{"compound": "a-In-Ga-O (cation ratio In:Ga = 3:1)", "system": "O atom (bonded to 3 In; 2.90 Å from the defect) at an O vacancy holding two H (charge +2; as one H on metal and a hydroxyl; the missing O was bonded to 1 In and 2 Ga; nearest metals In at 1.8 Å, Ga at 1.8 Å, Ga at 2.7 Å, Ga at 2.9 Å and Ga at 3.5 Å)", "method": "r2SCAN", "remark": "not checked against measurements; a learned potential made the glass; without the cell's charged background, about 0.2 eV higher per unit of positive charge; with the core hole its sign may differ", "O 1s XPS binding energy shift (initial-state approximation) referenced to the mean of all O sites in the defect-free film [eV]": -0.72, "change in the atom's initial-state O 1s binding energy on introducing the defect [eV]": -0.32}
{"compound": "Pca2_1 Hf0.5Zr0.5O2 (001) slab in vacuum (4 cation layers)", "system": "polar along c, alternating Hf/Zr cation planes, 26 Å² surface cell with 2 H2O added per face, faces named after the polarization direction as cut", "method": "PBEsol on r²SCAN+rVV10 geometries", "remark": "not checked against measurements; the film left that phase as it relaxed, and what it became depends on the search; sensitive to the arrangement of H", "vacuum level difference between the polar faces (positive minus negative) [eV]": 0.01}
{"compound": "isolated neutral Se–Lu atom pair", "system": "lowest-energy electronic state found", "method": "scalar-relativistic r²SCAN", "energy of the highest occupied orbital at an internuclear distance of 1.4 Å [eV]": -4.01, "energy of the highest occupied orbital at an internuclear distance of 1.5 Å [eV]": -4.19, "energy of the highest occupied orbital at an internuclear distance of 1.6 Å [eV]": -4.08, "energy of the highest occupied orbital at an internuclear distance of 1.8 Å [eV]": -4.09, "energy of the highest occupied orbital at an internuclear distance of 2 Å [eV]": -4.27, "energy of the highest occupied orbital at an internuclear distance of 2.2 Å [eV]": -4.50}
{"compound": "Si", "system": "substitutional Zn dopant (ZnSi), charge -1, spin 1/2, about Cs symmetry, nucleus: Si with 3 Si at 2.33 to 2.36 Å and 1 Zn at 2.36 Å, 3.87 Å from the atom with the most spin, mean of 2 alike", "method": "r²SCAN on HSE06 geometries", "remark": "the isotropic part lacks core polarization", "Fermi-contact hyperfine coupling a for silicon-29 [MHz]": -14.4, "anisotropic part b of the silicon-29 hyperfine interaction (where A∥ = a + 2b) [MHz]": -4.69}
{"compound": "the aqueous cleavage of the Si-Si bond of Si(OSiH3)3-SiH3 (a cluster model of silicon under its native oxide) by water", "system": "3 further explicit waters, in pure water, an alternative to the lowest path found, associative path", "method": "PBE0-D3(BJ)/SMD//B3LYP-D4", "remark": "this method missed its lab check", "Gibbs energy of activation at 25 °C taken as the largest increase from the reactants or any preceding minimum [kJ mol⁻¹]": 114.3}
{"compound": "polar orthorhombic HfO2 (space group Pca2₁)", "system": "(111) film, in-plane biaxial strain +3%, best (lowest) unconstrained path found for reversing P in 32 f.u.", "method": "r²SCAN+rVV10", "remark": "not checked against measurements", "switching barrier E_b [meV per formula unit]": 28.2}
{"compound": "gaseous PtO⁺", "system": "quartet, cation of: platinum monoxide", "method": "PBE0-D3(BJ)//ωB97X-D3(BJ)", "remark": "the doublet is spin-contaminated, so the true gap may differ much", "electronic spin-state splitting E_doublet − E_quartet [eV]": 0.25}
{"compound": "Rh", "space_group": "Fm-3m", "system": "P on Rh's site", "method": "LAK + defect scattering theory", "specific residual resistivity (dilute limit) [μΩ cm per at.%]": 3.75}
{"compound": "fcc Rh(111) / 1 atomic plane of rock-salt TiN(001) / fcc Rh(111) junction", "system": "bottom-to-top order, 16:11:16 commensurate interface supercell (surface cells per layer), max. strain 1.6%, layer-to-layer twist of close-packed rows 4°, then 4°, top electrode twinned with respect to the bottom one", "method": "LAK + Landauer transport", "remark": "the same calculation in r2SCAN missed its lab check on sharp joins of pure metals; an idealized interface", "areal resistance [fΩ m²]": 0.934, "⟨R⟩, average electron reflection probability [%]": 67.6, "area-normalised Landauer conductance, G/A [×10¹⁵ S/m²]": 0.7240}
{"compound": "reaction Ni(iPr-dad)2* → Ni(CH3CH(CH3)NCHCHNC(CH3)CH3)(iPr-dad)* + H* on Ni/Si-terminated NiSi(111) precovered with 13.0 Si per nm²", "system": "1.54 nm² cell, iPr-dad: 1,4-diisopropyl-1,4-diazabutadiene", "method": "optB88-vdW//rev-vdW-DF2", "remark": "the same calculation in rev-vdW-DF2 missed its lab check on clean surfaces' barriers; the search may have missed a lower arrangement of the layer; it binds differently on the clean surface; the clean surface's cell may differ in width", "ΔΔE_TS (covered − clean, each vs. gas phase) [eV]": 0.65}
{"compound": "monoclinic (P21/c) ZrO2 with Gd on 3.12% of the cation sites and Nb on 3.12% of the cation sites", "system": "stress-free, one quasi-random Zr30GdNbO64 cell", "method": "r²SCAN+rVV10", "β angle [°]": 99.0, "volume per cation [Å³]": 35.10}
{"compound": "amorphous oxide with a metal composition of In:Ga:Zn = 4:2:3", "system": "O atom (bonded to 1 In, 1 Ga and 2 Zn; 3.21 Å from the defect) at an O vacancy holding one H (charge -1; as H on metal; the missing O was bonded to 2 In and 2 Ga; nearest metals In at 1.5 Å, Zn at 1.7 Å, In at 2.3 Å, Ga at 2.8 Å and Ga at 3.7 Å)", "method": "HSE06 on r²SCAN geometries", "remark": "such values missed their lab check; a learned potential made the glass; metals trap two of the electrons, and in HSE06 such forms are almost never as stable as charge +1", "C_Q (e²qQ/h) of ¹⁷O [MHz]": 3.55}
{"compound": "an α-In2Se3-type monolayer of In2S3", "system": "at -1% biaxial strain, uniform polarization reversal at fixed lattice, starting with the fourfold metal below and sixfold above, s is the path length over all atoms", "method": "r²SCAN+rVV10", "remark": "not checked against measurements", "energy relative to the start at s = 5.61 Å [meV per 5-atom cell]": 0}
{"compound": "polar orthorhombic (Pca21) Hf0.5Zr0.5O2 with Si on 6.25% of the cation sites", "system": "clamped to the polar phase's (001) plane at +1% biaxial strain, in its own lowest orientation, one quasi-random Hf15Zr15Si2O64 cell", "method": "r²SCAN+rVV10", "remark": "not checked against measurements", "total energy referenced to the monoclinic film [meV per formula unit]": 38.2}
{"compound": "solid Al2(C9H10NO)2(Me)4 (C9H10NO has SMILES [O-]C1CCCc2cccnc21)", "system": "molecular crystal, space group C2, 1 formula unit per primitive cell, an ordered model of a disordered crystal", "method": "rev-vdW-DF2", "density [g/cm³]": 1.267, "lattice parameter along the unique axis [angstrom]": 8.070}
{"compound": "4H-SiC", "space_group": "P63mc", "system": "interstitial B, 4H polytype, charge 0, spin 1/2, about Cs symmetry, nucleus: Si with 3 C at 1.86 to 1.87 Å and 1 B at 1.87 Å, 2.88 Å from the atom with the most spin", "method": "PBEsol on HSE06 geometries", "remark": "this charge is never the stable one; the isotropic part lacks core polarization", "Fermi-contact hyperfine coupling a for silicon-29 [MHz]": -124, "anisotropic part b of the silicon-29 hyperfine interaction (where A∥ = a + 2b) [MHz]": -12.0}
{"compound": "gas-phase DEA reaction SeBr2 + e⁻ → SeBr⁻ + Br", "method": "ωB97M-V//ωB97X-D3(BJ)", "remark": "not checked against measurements", "thermodynamic threshold energy at 0 K [eV]": -0.52}
{"compound": "formation of adsorbed HF from RhF* and H*, leaving Rh*, on Al/Rh-terminated RhAl(110)", "method": "optB88-vdW//rev-vdW-DF2", "remark": "the same calculation in rev-vdW-DF2 missed its lab check; the saddle is only one stage's, and another may be higher; DFT didn't follow the whole path", "E_a relative to separately adsorbed reactants [eV]": 0.63}
{"compound": "the gas-phase dissociation Hf(NMe2)(OEt) → Hf(NMe2) + OEt", "method": "PBE0-D3(BJ)//ωB97X-D3(BJ)", "remark": "not checked against measurements; a structure keeps a stray imaginary mode", "dissociation energy at 0 K [eV]": 4.95}
{"compound": "[Fe(C3H6NO3)(H2O)4]2+ cation in aqueous media", "system": "octahedral, sextet, ligand bound by 1 alcohol O and 1 carboxyl O, protonated at amine N; ligand, in any protonation state: L-serinate", "method": "ωB97M-V/SMD//B3LYP-D4 with no outer waters", "E_HOMO [eV]": -10.283, "E(LUMO) (may correspond to a diffuse state) [eV]": -1.303, "continuum solvation energy [kJ mol⁻¹]": -908.2, "dipole moment μ about the centre of mass [D]": 8.17}
{"compound": "bare (0001) face of ruthenium", "system": "reaction [S]* + HfCl4 → Cl* + [S]HfCl3* at a full inhibitor layer of benzenethiol (bound by PhSH → C6H5* + S* + ½ H2; 1.9 per nm²), at a gas pressure of 10 Pa, in a 1.57 nm² simulation cell", "method": "transition-state theory on optB88-vdW//r²SCAN+rVV10", "remark": "not checked against measurements; an unconfirmed saddle; with estimated vibrations", "log10 of the first-order rate constant for reaction of the adsorbed species, in s⁻¹, at 250 °C": 9.1}
{"compound": "a-Ga-Zn-O (cation ratio Ga:Zn = 1:2)", "system": "Zn atom (bonded to 4 O; 3.13 Å from the defect) at an O vacancy (charge +2; the missing O was bonded to 2 Ga and 2 Zn; nearest metals Zn at 1.6 Å, Zn at 2.1 Å, Ga at 2.4 Å, Ga at 2.9 Å and Zn at 3.1 Å)", "method": "LAK on r²SCAN geometries", "remark": "such values missed their lab check; a learned potential made the glass; includes a lasting rearrangement of the glass", "QCC C_Q for Zn-67 [MHz]": -10.2}
{"compound": "atomic H adsorbed on Al-terminated θ-CuAl2(001) precovered with 6.8 CH3 per nm²", "system": "simulation cell of 1.46 nm² in the surface plane", "method": "rev-vdW-DF2", "remark": "this method missed its lab check on clean surfaces; the surface itself rearranges", "ΔE_f (vs. H2(g)) [eV]": -0.14, "change in adsorbate binding energy from the clean surface (positive = weakened, negative = strengthened) [eV]": -0.05}
{"compound": "H interstitial at the a-SiO2/a-InGaZnO4 interface, structural model 2", "system": "d = 5.0 Å from interface 2 into a-SiO2, bonding: 1 O (q = +1), 1 Si (q = -1)", "method": "TASK", "remark": "one site in one model; one charge is only metastable; the same calculation in HSE06 missed its lab check", "(+1/0) charge transition level above the a-InGaZnO4 VBM [eV]": 4.70, "(+1/-1) charge transition level above the a-InGaZnO4 VBM [eV]": 2.79}
{"compound": "gas-phase reaction HfCp(NMe2)3 + HF → HfF(NMe2)3 + CpH", "method": "transition-state theory on CCSD(T)//PBE0-D3(BJ)", "remark": "not checked against measurements; the barrier from the reactants' complex may be much higher", "decadic logarithm of the rate per molecule (s⁻¹) at T = 200 °C with 100 Pa of the co-reactant": -2.3, "decadic logarithm of the rate per molecule (s⁻¹) at T = 300 °C with 100 Pa of the co-reactant": -1.5, "decadic logarithm of the rate per molecule (s⁻¹) at T = 400 °C with 100 Pa of the co-reactant": -0.9}
{"compound": "MgO", "space_group": "Fm-3m", "system": "interstitial B, charge +3, no free-carrier scattering, 1e20 defects/cm³", "method": "HSE06 (partly with r²SCAN force constants) + T-matrix and Boltzmann transport", "remark": "the same calculation in r2SCAN missed its lab check on dopants that give free carriers; the defect's scattering is probably a little low", "phonon thermal conductivity at 200 K [W/m·K]": 51.7, "phonon thermal conductivity at 400 K [W/m·K]": 28.4, "phonon thermal conductivity at 600 K [W/m·K]": 19.6}
{"compound": "wurtzite AlN co-doped with Zn (33.3% of cation sites) and V (16.7% of cation sites)", "system": "zero stress, one Al24Zn16V8N48 SQS supercell, coherent switching path through the planar layered-hexagonal structure", "method": "HSE06 on r²SCAN+rVV10 geometries", "calculated E_gap (at the transition state) [eV]": 1.20}
{"compound": "one zinc atom on an unsupported GaSe monolayer with one selenium vacancy on the upper side", "method": "RPBE on r²SCAN+rVV10 geometries", "remark": "the same calculation in r2SCAN+rVV10 missed its lab check; may not be converged; a lower state that displaces an atom of the sheet isn't counted", "E_b at the lowest-energy site, relative to the free atom (positive = bound) [eV]": -0.11, "energy at the most stable site relative to an adatom on the pristine sheet [eV]": 0.00}
{"compound": "polar-oriented GaN with Si3N4 overlayers", "system": "Ga atom (bonded to 1 H at 1.60 Å and 3 N at 1.95 to 1.96 Å; 2.3 Å from the defect's centre; 0.7 Å into the GaN from the interface at the Ga face (0001) of GaN) at an N vacancy (charge -1; 1.5 Å into the amorphous Si3N4 from the interface at the Ga face (0001) of GaN) in a stack", "method": "PBEsol ΔSCF on HSE06 geometries", "remark": "atoms' shifts narrowly missed their lab check; one small model of the interface; a bond of the stack has broken", "XPS binding-energy shift of Ga 2p from the same atom's defect-free value [eV]": -0.90, "initial-state contribution to the Ga 2p core-level shift relative to the same atom without the defect [eV]": -0.65, "final-state contribution to the Ga 2p core-level shift relative to the same atom without the defect [eV]": -0.25}
{"compound": "vacant O site with 2 N occupying 2 adjacent O sites, near the amorphous Al2O3/amorphous InGaZnO4 interface", "system": "a-InGaZnO4 side of interface 1, d = 2.4 Å", "method": "r2SCAN", "remark": "one site in one model; a nearby site is lower; a lower state of another sort isn't counted; a lower structure may be missing; the defect moves or rebonds away from this site; includes a wider rearrangement of the stack; not checked against measurements", "passivation energy E_pass with N2 and O2 molecules as atom reservoirs, negative for exothermic, at mid-gap E_F of amorphous InGaZnO4 [eV]": 5.07}
{"compound": "beta-Si3N4", "system": "vacancy–Ge complex (VN–GeSi), charge 0, spin 1/2, on the N site with 3 Si at a mean 1.73 Å, about Cs symmetry, nucleus: N with 2 Si at 1.72 Å and 1 Ge at 1.95 Å, 3.02 Å from the atom with the most spin", "method": "r²SCAN on HSE06 geometries", "remark": "in a test radical the isotropic part was over 25% off the all-electron value", "¹⁴N isotropic hyperfine coupling constant [MHz]": 19.0, "nitrogen-14 anisotropic hyperfine parameter (A∥ − a)/2 [MHz]": 2.00}
{"compound": "amorphous SiO2 with a surface Si-CH3 density of 4.1 nm⁻²", "system": "etch step (*O)2Si(CH3)2 + HF(g) → (*O)2SiF(CH3) + CH4(g) (HF replacing CH3), Si site with initial bond lengths Si-O 1.64, 1.65 Å and Si-C 1.84, 1.85 Å, breaking the 1.84 Å bond, 1.45 nm² cell", "method": "r²SCAN+rVV10", "remark": "this method missed its lab check on barriers; may include the release of crowding strain; one patch of a glass that a learned potential made; one site of one small amorphous model", "activation energy from the adsorbed state [eV]": 1.77, "transition-state energy minus the sum of the isolated reactant energies [eV]": 1.34, "reverse activation energy relative to the adsorbed products [eV]": 3.76}